DFT results

A substitutional chlorine impurity at the carbon site in 4H-carborundum (C(h) site, total magnetization 1 μ_B (q = 0) and 0 μ_B (q = -1)) was studied in DFT-r2SCAN (remark: such values missed their lab check), where its relaxation energy (charge 0, from the geometry of charge -1) equals 0.51 eV, its Huang Rhys factor (charge 0, from the geometry of charge -1) equals 8.0, its effective phonon energy (charge 0, along the 0/-1 configuration coordinate) equals 58 meV, its relaxation energy (charge -1, from the geometry of charge 0) equals 0.42 eV, its Huang Rhys factor (charge -1, from the geometry of charge 0) equals 6.3 and its effective phonon energy (charge -1, along the 0/-1 configuration coordinate) equals 58 meV.

Within DFT-HSE06, a substitutional arsenic impurity at the gallium site in wurtzite gallium mononitride [#186] (N↑ − N↓ equivalent to 0 μB at q = +2 and 1 μB at q = +1) (remark: one charge is never the lowest (negative U); from an extrapolated curve; such values missed their lab check) is found to have a relaxation energy (charge +1, from the geometry of charge +2) of 0.84 eV and a Huang Rhys factor (charge +1, from the geometry of charge +2) of 19.